According to r2SCAN meta-GGA, Ba2SrSi6O12N2 in P-3 has a distance to the convex hull of 0.0 meV atom⁻¹, an E_coh per atom of 6.30 eV per atom and a density of 4.01 g/cm³.

According to r2SCAN+U, CuFe2As2O10H2 in P-1 has a distance to the convex hull of 0.0 meV atom⁻¹ and a density of 4.34 g/cm³.